## (110)-oriented CaMgYZn surface [F-43m], 10.4 Å film
MS1 results
remark: doubtful: it includes the strain energy of another functional's geometry
specific surface energy: 0.81 J/m2

## (100)-oriented CoIr surface [Pnma], 9.1 Å film
HISS results
remark: doubtful: it includes the strain energy of another functional's geometry
specific surface energy: 1.44 J/m2

## (100)-oriented AgAs₂PdSr surface [P4/nmm], 6.6 Å film
DFT-r2SCAN results
specific surface energy: 0.89 J/m2

## Co2PtAl3 [P4/mmm], (101) surface, 10.7 Å film
mBEEF results
remark: doubtful: it includes the strain energy of another functional's geometry
specific surface energy: 2.49 J/m2

## (110)-oriented Fe₂La₂NP₂ surface [C2/m], 10.4 Å film
PET-OMat-S (machine-learned potential) results
specific surface energy: 1.11 J/m2

## RbSnCl3 [Amm2], (010) surface, 15.2 Å film
PBEsol+D3 results
remark: doubtful: it includes the strain energy of another functional's geometry
specific surface energy: 0.11 J/m2

## (10-10)-oriented MgPb₂Se₃ surface [P-3m1], 10.8 Å film
DFT-r2SCAN results
specific surface energy: 0.46 J/m2

## (0001)-oriented AgPd₃ surface [P6₃/mmc], 9.1 Å film
DFT-PBEsol results
specific surface energy: 1.43 J/m2

## Ga5PAs3Sb [Cm], (010) surface, 8.1 Å film
DFT-HSE06 results
specific surface energy: 0.62 J/m2

## (001)-oriented NiPTi surface [Pnma], 10.3 Å film
SevenNet-l3i5 (machine-learned potential) results
specific surface energy: 1.76 J/m2

## (10-10)-oriented Ge₂PdY₃Zn₃ surface [P-62m], 5.9 Å film
r²SCAN+D3(BJ) results
specific surface energy: 1.69 J/m2

## CuAlSe2 [P42/m], (101) surface, 4.2 Å film
r²SCAN+D3(BJ) results
specific surface energy: 0.52 J/m2

## Hf2Co3Ge [P63/mmc], (10-10) surface, 4.3 Å film
MACE-MPA-0 (machine-learned potential) results
specific surface energy: 2.25 J/m2

## (11-20)-oriented Mo₂N₄NbTi surface [P-6m2], 4.3 Å film
vdW-DF-cx results
remark: doubtful: it includes the strain energy of another functional's geometry
specific surface energy: 3.17 J/m2

## (110)-oriented In₂Pd₈Zn surface [C2/m], 11.7 Å film
DFT-r2SCAN results
specific surface energy: 1.56 J/m2

## Ta3NbV [C2/m], (100) surface, 13.2 Å film
DFT-PBEsol results
specific surface energy: 2.86 J/m2

## Ti4Ta4W3 [C2/m], (110) surface, 8.9 Å film
DFT-PBEsol results
specific surface energy: 2.72 J/m2

## (101)-oriented Ba₂Sr₂Zn surface [I4/mmm], 12.1 Å film
DFT-r2SCAN results
specific surface energy: 0.50 J/m2

## (100)-oriented BCCoZr surface [P4/nmm], 6.7 Å film
vdW-DF3-opt1 results
remark: doubtful: it includes the strain energy of another functional's geometry
specific surface energy: 3.19 J/m2

## (101)-oriented Si₃VW₄ surface [I4/mcm], 6.4 Å film
DFT-r2SCAN results
specific surface energy: 2.56 J/m2

## CdS (cadmium monosulfide) [R3m], (11-20) face, 6.2 Å film
SevenNet-0 (machine-learned potential) results
specific surface energy: 0.36 J/m2

## (100)-oriented CoGeV surface [Pnma], 8.9 Å film
DFT-r2SCAN results
specific surface energy: 2.09 J/m2

## La3Pd [Pnma], (100) surface, 7.2 Å film
rev-vdW-DF2 results
remark: doubtful: it includes the strain energy of another functional's geometry
specific surface energy: 0.98 J/m2

## (100)-oriented trirutile O₆Ta₂V surface, 9.5 Å film
DFT-r2SCAN results
remark: not the ground state
specific surface energy: 1.41 J/m2

## (110)-oriented AgSe₅Sn₄ surface [I4/m], 6.5 Å film
r²SCAN+SOC results
remark: doubtful: it includes the strain energy of another functional's geometry
specific surface energy: 0.26 J/m2

## (100)-oriented AsPSr₂Zn surface [Cmc2₁], 8.4 Å film
GAM results
remark: doubtful: it includes the strain energy of another functional's geometry
specific surface energy: 0.69 J/m2

## (110)-oriented NbTa₄W surface [P4/mmm], 4.6 Å film
PET-OMat-S (machine-learned potential) results
specific surface energy: 2.35 J/m2

## tetragonal barium molybdate(VI), (001) face, 9.5 Å film
MACE-MPA-0 (machine-learned potential) results
specific surface energy: 0.39 J/m2

## (111)-oriented antifluorite magnesium methanide surface, 9.4 Å film
BEEF-vdW results
specific surface energy: 0.94 J/m2

## Zr4RhGa [I422], (100) surface, 9.9 Å film
HSE12 results
remark: doubtful: it includes the strain energy of another functional's geometry
specific surface energy: 1.93 J/m2

## RuIr [Pmma], (001) surface, 9.4 Å film
MACE-MPA-0 (machine-learned potential) results
specific surface energy: 2.61 J/m2

## (010)-oriented Au₄CuPd₃ surface [C2/m], 4.0 Å film
DFT (LDA) results
remark: doubtful: it includes the strain energy of another functional's geometry
specific surface energy: 2.02 J/m2